When a surface O atom (bonded to Hf, and to Sn of the adsorbate; accepting an H bond from O; level with the adsorbate-free surface's top heavy atom) beside the adsorbed product of the step O-Sn(NMe2)3* + H2O → O-Sn(NMe2)2(OH)* + HNMe2 (earlier: Sn(NMe2)4 binds at O-H and loses NMe2 as HNMe2) on hydroxylated monoclinic HfO2(-111), with 2.3 terminal OH and 2.3 bridging OH per nm² (coverage 0.76 per nm²) is calculated with r2SCAN+rVV10 (remark: the product may have lower forms), the d(O–Hf) is 2.04 angstrom, the O(surface)-Sn(adsorbate) bond distance is 1.96 angstrom and the H···acceptor distance of the hydrogen bond accepted from O is 1.79 angstrom.